Compound  Symmetry  Case  Method  Remark  Result
aqueous-phase scission of the tantalum–oxygen bond in TaO(OH)₂-OTaO(OH)₂ (a molecular model for Ta₂O₅) by HF  -  3 further explicit waters, etchant at 1 mol/L, a path on which the metal first binds the new group  r2SCAN-D4/SMD//B3LYP-D4  this method missed its lab check; includes the metal's uptake of water; the metal may hold too few waters; forms with a further bridge, which can be much lower, were left out  Gibbs energy ΔG of the post-reactive complex relative to the reactants at infinite separation (25 °C) -84.3 kJ mol⁻¹
RhAl  #221  suspended 0.81 nm diameter [111]-oriented nanowire, 20 atoms per repeat, as Al10Rh10  RPBE on rescaled r2SCAN geometries  not checked against measurements  excess energy with respect to bulk at 0 K 0.823 eV/atom; (E − E_bulk)/A at 0 K (A the nominal surface area) 1.96 J m-2
Cu  #225  free-standing (110) nanofilm (thickness 0.76 nm), 6 atomic layers, with 5.5 N atoms/nm² adsorbed in an ordered layer on the top face  r2SCAN  not checked against measurements; the adsorbed layer is unstable against desorbing as molecules  [E(slab + n N) − E(slab) − (n/2) E(N₂)]/n without ZPE 1.00 eV
an isolated pair of neutral Ne and Sr atoms  -  lowest electronic state found, head-on collision, by centre-of-mass energy  scalar-relativistic PBE0  not checked against measurements  closest-approach distance at 1 eV 2.110 Å; closest-approach distance at 3 eV 1.813 Å; closest-approach distance at 10 eV 1.508 Å; closest-approach distance at 30 eV 1.220 Å; closest-approach distance at 100 eV 0.910 Å; closest-approach distance at 300 eV 0.683 Å
gaseous GeCl2I2  -  name: dichlorodiiodogermane  ωB97X-D3(BJ)  -  zero point energy (ZPE) 0.125 eV; ω_min (harmonic) 68 cm⁻¹; highest harmonic frequency 460 cm⁻¹
polar orthorhombic (Pca21) Hf₀.₅Zr₀.₅O₂ with Fe on 6.25% of the cation sites and compensating vacancies on 1.56% of the O sites  -  stress-free, one quasi-random Hf15Zr15Fe2O63 cell, uniform polarization reversal with the polar and spacer layers swapping roles  r2SCAN+rVV10  another path to the same state is lower  volume per cation site at the transition state 35.55 Å^3; theoretical VBM–CBM gap (at the transition state) 2.02 eV
Rh2Si  Pnma  randomly placed Si atoms on Rh sites, 6.2 per 100 lattice sites, or 9% of the Rh sites  PBEsol  the perfect host distorts too  shortest Si–Si distance 2.44 Å; d_min(Si–Rh) 2.26 Å; shortest Rh–Rh distance 2.67 Å
zinc-blende InAs  F-43m  Mg on In's site, charge -1, no free-carrier scattering, 1e20 defects/cm³  r2SCAN + T-matrix and Boltzmann transport  this method missed its lab check on dopants that give free carriers; the defect's scattering is probably a little low; the change in the bonds probably reaches beyond the atoms calculated; the host's gap nearly or wholly closes in this functional  lattice thermal conductivity at room temperature with a boundary scattering length of 20 nm 2.90 W/m-K; lattice thermal conductivity at room temperature with a boundary scattering length of 100 nm 5.99 W/m-K; lattice thermal conductivity at room temperature with a boundary scattering length of 1000 nm 11.7 W/m-K
gaseous BH(OH2)  -  name: aquahydridoboron  ωB97M-V//ωB97X-D3(BJ)  a structure keeps a stray imaginary mode; the neutral has a lower form  energy change on structural relaxation of the cation after vertical ionization -0.59 eV
B-Ta₂O₅  -  Ge incorporated on the Ta sublattice  HSE06  this charge state isn't settled  minimum Ge–O interatomic distance in charge state -3 1.91 Å; germanium displacement from the lattice site in the -3 charge state 0.18 Å
gas-phase addition of H₂ to MoO₂Br₂ to form MoH(O)(OH)Br₂  -  -  CCSD(T)//ωB97X-D3(BJ)  not checked against measurements; its basis overbinds saddles with such heavy atoms, so the barrier is probably too low  298 K activation enthalpy for the singlet channel measured from the separated-reactant asymptote 180.4 kJ mol⁻¹
amorphous multicomponent oxide with In, Ga and Zn cations in a mole ratio of 4:2:3  -  O atom (bonded to 2 In and 2 Zn at 2.03 to 2.15 Å), defect-free, quenched sample 6  HSE06 on r2SCAN geometries  such values missed their lab check; a learned potential made the glass  C_Q(¹⁷O) 3.09 MHz
adsorbed HCOOH on hydroxylated hexagonal-phase La₂O₃(0001) with a hydroxyl density of 10.0 OH nm⁻²  -  coverage 0.83 per nm², intact  rev-vdW-DF2//r2SCAN+rVV10  not checked against measurements; one of several forms of this termination; the surface is metastable, as it has a lower form; at best metastable, as a reacted form is lower in r2SCAN+rVV10; a bond of the surface opens  E_ad (negative values indicate attraction to the surface) -0.48 eV
zinc-blende BAs  -  H incorporated on the As sublattice, neutral, H relaxed off the site, 1e20 defects/cm³  r2SCAN + T-matrix and Boltzmann transport  this method missed its lab check  mean phonon-defect scattering rate τ⁻¹ at 1.5 THz from the force-constant perturbation V_K alone 1.6 ns⁻¹; mean phonon-defect scattering rate τ⁻¹ at 2 THz from the force-constant perturbation V_K alone 36 ns⁻¹; mean phonon-defect scattering rate τ⁻¹ at 3 THz from the force-constant perturbation V_K alone 35 ns⁻¹; mean phonon-defect scattering rate τ⁻¹ at 4 THz from the force-constant perturbation V_K alone 110 ns⁻¹; mean phonon-defect scattering rate τ⁻¹ at 6 THz from the force-constant perturbation V_K alone 81 ns⁻¹; mean phonon-defect scattering rate τ⁻¹ at 8 THz from the force-constant perturbation V_K alone 80 ns⁻¹
gas-phase dissociation BBr3(SMe2) → BBr3 + Me2S  -  -  ωB97M-V//ωB97X-D3(BJ)  not checked against measurements  BDE at 0 K 0.82 eV
a-InGaZnO₄ obtained at a quenching rate of 270 K ps⁻¹  -  Ga atom (bonded to 4 O; 3.49 Å from the defect) at interstitial H (charge -1; as a hydroxyl; nearest metals Zn at 2.6 Å, In at 2.6 Å, In at 2.7 Å, Ga at 3.0 Å and In at 3.4 Å)  HSE06 on r2SCAN geometries  such values missed their lab check; a learned potential made the glass; metals trap two of the electrons, and in HSE06 such forms are almost never as stable as charge +1  nuclear quadrupole coupling constant C_Q of ⁷¹Ga 20.5 MHz